HfZrO4 in Cmmm, Ga on Hf's site | HSE06 (remark: this charge state isn't settled) | distance between Ga and its nearest neighbor O in the -3 charge state: 2.28 Å | off-centre displacement of the Ga atom at charge -3: 0.00 Å
reaction RuCp2* + O* → Ru(cyclo[CCHCHCHCH])(Cp)* + OH* on Ru(0001) precovered with 5.0 O per nm², simulation cell of 1.59 nm² in the surface plane | r2SCAN+rVV10//rev-vdW-DF2 (remark: the same calculation in rev-vdW-DF2 missed its lab check on clean surfaces' barriers; the clean surface was searched harder than the layer; only an estimate, as no saddle converged; the clean surface's cell may differ in width) | coverage-induced shift of the transition-state energy from its clean-surface value, both relative to the gas phase: 0.70 eV
unsupported (010) thin film of brookite-phase TiO₂ with 4 cation layers, clean slab, indexed to a 9.2 × 5.4 × 5.1 Å bulk cell | r2SCAN+rVV10 (remark: not checked against measurements) | cation layer 1 effective coordination number (layers numbered from the surface, mean of top and bottom): 4.5 | cation layer 2 effective coordination number (layers numbered from the surface, mean of top and bottom): 5.5
amorphous Ga-Zn mixed oxide with a molar Ga-to-Zn ratio of 2:1, O atom (bonded to 2 Ga and 1 Zn; 3.85 Å from the defect) at an O vacancy holding two H (charge +2; as one H on metal and a hydroxyl; the missing O was bonded to 3 Ga; nearest metals Ga at 1.6 Å, Ga at 2.0 Å, Ga at 2.3 Å, Zn at 3.1 Å and Ga at 3.2 Å) | LAK on r2SCAN geometries (remark: such values missed their lab check; a learned potential made the glass) | oxygen-17 quadrupolar coupling C_Q: 4.43 MHz
Ge-doped polar orthorhombic (Pca2_1) ZrO₂ with Ge on 6.25% of the cation sites and uncompensated vacancies on 3.12% of the O sites, all stresses relaxed to zero, one SQS model Zr₃₀Ge₂O₆₂, homogeneous (not domain-wall) switching with polar and spacer layers swapped | r2SCAN (remark: the same calculation in r2SCAN+rVV10 missed its lab check; real films switch at far lower fields) | intrinsic coercive field from the maximum slope of the switching path, forward: 16.8 MV/cm | intrinsic coercive field from the maximum slope of the switching path, backward: 3.7 MV/cm
3C-GaP, gallium–phosphorus divacancy (Vac_{Ga}–Vac_{P}), charge +2, spin 1, about Cs symmetry, nucleus: P with 4 Ga at 2.36 to 2.38 Å, 6.61 Å from the atom with the most spin, mean of 2 alike | PBEsol on HSE06 geometries | net unpaired spin inside the atomic Voronoi polyhedron: 0.042 electrons
gaseous SrCp, name: (cyclopentadienyl)strontium | ωB97M-V without VV10//ωB97X-D3(BJ) | dipole moment: 1.32 D
dimerized Si(100) (2×1) with a monolayer of H, one on each dimer atom, F atom (bonded to Si of the surface; one of 3 alike) of reacted ClF3 (split into Cl (on Si) and 3 × F (on Si)), surface concentration Γ = 0.85 nm⁻² | r2SCAN on r2SCAN+rVV10 geometries (remark: other products may be lower) | Bader atomic charge q(F) in the electronic ground state: -0.86 e | F Bader charge (core-hole state, incl. hole charge): -0.06 e | Bader electrons gained by the adsorbate upon core-hole creation (overestimates the charge transfer): 0.16 | CLS_max − CLS_min for F 1s over like atoms (initial state): 0.24 eV
Langmuir–Hinshelwood step Al(CH₃)₃* + MoOF₄* → Al(CH₃)₃F* + MoOF₃* on Mo(110) | harmonic transition-state theory on rev-vdW-DF2 (remark: this method missed its lab check on barriers; the barrier may be too low, as DFT didn't follow the whole path) | log10(kf/s⁻¹) at 200 °C, per site at unit coverages: 10.4 | log10(kf/s⁻¹) at 300 °C, per site at unit coverages: 10.9 | log10(kf/s⁻¹) at 400 °C, per site at unit coverages: 11.3 | 300 °C reverse rate constant per site at unit coverages, log10(k/s⁻¹): 6.4
thermal ALD of NbSi2 on Si-terminated NbSi2(10-12) from NbH3Cp2, then SiH2Cl2, doses: 10 Pa for 2 s then 100 Pa for 10 s, with 5 s purges | a mean-field microkinetic model on RPBE//rev-vdW-DF2 (worse than guessing on published processes) (remark: this model missed its lab check; the model has no sink for the precursor's carbon, so any that stays limits growth; some by-products' volatility is assumed; saturation is unsure, as dense layers rebuild the surface; no growth of NbSi2; that may be false, as this functional puts deposition too far uphill) | net per-cycle Nb growth at 400 °C: 0.00 atoms/nm² | net per-cycle Si growth at 400 °C: 0.00 atoms/nm²
adlayer of TiCp on Si-terminated TiSi(210) (axes b < c < a), simulation cell of 1.95 nm² in the surface plane | optB88-vdW//rev-vdW-DF2 (remark: not checked against measurements; at best metastable in rev-vdW-DF2) | adlayer formation energy per adsorbate at 4.6/nm², with bulk Ti, gaseous CH₄ and gaseous H₂ as reference states: 4.54 eV
gas-phase reaction SnMe3(CF3) → SnMe3 + CF3 | a collision-limit estimate on CCSD(T)//PBE0-D3(BJ) (remark: not checked against measurements) | upper bound on log10(k∞/s⁻¹) at 200 °C: -13.8 | upper bound on log10(k∞/s⁻¹) at 300 °C: -8.1 | upper bound on log10(k∞/s⁻¹) at 400 °C: -4.0
F on O's site in amorphous In-Ga-Zn oxide (In:Ga:Zn = 5:1:6), charge -1, as a fluoride ion, with two electrons trapped near it, with F bonded to Zn at 1.99 Å, Zn at 2.03 Å | r2SCAN (remark: a learned potential made the glass; in a larger cell the conduction band may take its electrons) | maximum harmonic wavenumber ν̃_max of the defect atoms, host held fixed: 385 cm^-1 | Bader charge q_Bader of that F: -0.81 e
amorphous In-Ga-Zn oxide (In:Ga:Zn = 1:3:6), O vacancy (charge +1; the missing O was bonded to 2 Ga and 2 Zn; nearest metals Ga at 1.8 Å, Zn at 2.2 Å, Zn at 2.4 Å, Ga at 3.0 Å and Zn at 3.1 Å) | HSE06 (remark: not checked against measurements; a learned potential made the glass; it may ionize in a larger cell) | energy measured from the midpoint of the two neighbouring charge states' energies (never thermodynamically stable if positive): 0.44 eV
transition state of the gas-phase reaction Ru(chd)(CO)2 + Si(OH)2(OSiH3)2 → RuH(OSi(OH)(OSiH3)2)(chd)(CO)2, singlet path; second reactant: a molecular model of a geminal silanol; surface modeled: silica; chd: 1,3-cyclohexadiene | ωB97X-D3(BJ) | magnitude of the imaginary wavenumber: 1195 cm^-1 | sum of Hirshfeld atomic charges Σq over the fragment from reactant 1: 0.30 e
bond cleavage in gaseous RuO₃F₂⁻ yielding RuO₃F⁻ and a neutral F atom | ωB97M-V//ωB97X-D3(BJ) (remark: not checked against measurements; unsure, as CCSD(T) disagrees; spin-contaminated) | reaction energy for dissociation at 0 K: 3.04 eV
h-BN in P6₃/mmc, no. 194, palladium in an interstitial position (Pdᵢ) | DD-RSH-CAM (remark: a lower state may be missing; this method missed its lab check on levels) | E_ZPL (electron capture, initial charge +1): 4.32 eV | lattice relaxation energy for electron capture by the +1 charge state: 0.57 eV | avg. phonon energy (e⁻ capture at q = +1): 103 meV | configuration-coordinate crossing-point barrier for electron capture by the +1 charge state: 6.17 eV | luminescence band maximum for radiative capture of an electron by the defect with charge +1: 3.75 eV | FWHM at 300 K of the luminescence from electron capture by a centre of charge +1: 0.58 eV
gas-phase reaction ZnH(OEt) → ZnH + OEt | PBE0-D3(BJ) | Zn-O bond length to the leaving ligand in the reactant: 1.762 Å | overall Wiberg-Mayer bond order between the leaving ligand and the rest of the complex: 0.38 | reciprocal of the compliance constant of the bond that breaks: 345 N/m | q_Bader(LG), reactant (LG = leaving group): -0.64 e | bond snapping energy (electronic, unrelaxed fragments): 368 kJ/mol
first transition state in the aqueous cleavage of the Si-N bond of Si(NH2)2F-NHSiH3 (a cluster model of silicon nitride) by F⁻, 4 further explicit waters, etchant at 1 mol/L, associative path; at this point: Si-O forms and H transfer | B3LYP-D4/C-PCM | Si-N bond distance (bond to the leaving group): 1.740 Å | magnitude of the imaginary wavenumber: 78 cm^-1 | Si-O distance (forming bond): 2.472 Å | angle θ between the incipient bond and the bond to the leaving group (LG): 81 degrees
the gas-phase reaction Al(CH3)2Cp → Al(CH3)2 + Cp | a collision-limit estimate on CCSD(T)//PBE0-D3(BJ) with Lindemann falloff (remark: not checked against measurements) | lg(k_upper / s⁻¹) at 300 °C, 100 Pa of N₂: -10.8
the aqueous equilibrium [Ga(C2H3N3)(H2O)5]³⁺ ⇌ [Ga(C2H3N3)(OH)(H2O)4]²⁺ + H⁺, ligand, in any protonation state: 1,2,4-triazole | ωB97M-V/C-PCM//B3LYP-D4 with no outer waters and a literature proton hydration energy (remark: the same calculation in ωB97M-V/SMD missed its lab check) | negative base-10 logarithm of the acid dissociation constant at 25 °C: -10.4
gaseous PtF4, name: platinum tetrafluoride | ωB97X-D3(BJ) | Hirshfeld partial charge on platinum: 0.84 e | least positive Hirshfeld partial charge among the fluorine atoms: -0.25 e | most positive stockholder (Hirshfeld) charge of any F atom: -0.17 e | unpaired spin population on platinum from Hirshfeld analysis: 1.26 | lowest Hirshfeld spin population (Nα − Nβ) on one F atom: 0.12 | maximum Hirshfeld spin population on a single F atom: 0.25
gaseous Hf(EtCp)(NMe2)2⁻, singlet, anion of: bis(dimethylamido)(ethylcyclopentadienyl)hafnium | ωB97X-D3(BJ) (remark: more diffuse functions might bind the anion more) | Hirshfeld partial charge on hafnium: 0.30 e | Hirshfeld charge on the EtCp ligand: -0.57 e | Hirshfeld fragment charge of each dimethylamide ligand: -0.36 e
amorphous In-Ga-Zn oxide (In:Ga:Zn = 2:1:1), O atom (bonded to 2 In and 1 Ga; 3.93 Å from the defect) at interstitial H (charge -1; as a hydroxyl; nearest metals In at 2.8 Å, In at 2.8 Å, In at 2.9 Å, In at 3.0 Å and In at 3.1 Å) | HSE06 on r2SCAN geometries (remark: such values missed their lab check; a learned potential made the glass; it may ionize in a larger cell; metals trap two of the electrons, and in HSE06 such forms are almost never as stable as charge +1; includes a lasting rearrangement of the glass) | oxygen-17 quadrupolar coupling C_Q: 6.35 MHz